r2SCAN gives a Si dangling bond (backed by three Si, a centre of the Pb family) with added F near the interface of HfO2/SiO2 on Si(110) (0.6 Å into the Si from interface 4, the lower (110) face of Si against SiO2) (remark: one site in one model; shallow levels aren't counted; a lower structure may be missing) a stable defect charge state q from VBM to CBM of Si of 0.00 e.
TASK gives O interstitial near the HfO2–Si(001) interface (0.9 Å into the Si from interface 2, the lower (001) face of Si against HfO2, bonded to 2 Si at charge 0, bonded to 2 Si at charge -2) (remark: one site in one model; shallow levels aren't counted) a stable defect charge state q from VBM to CBM of Si of 0.00 e.
r2SCAN predicts that an O vacancy near the Si(001)/SiO2 boundary (model no. 2) (1.4 Å into the amorphous SiO2 from interface 1) (remark: one site in one model; shallow levels aren't counted) has a stable defect charge state q from VBM to CBM of Si of 0.00 e.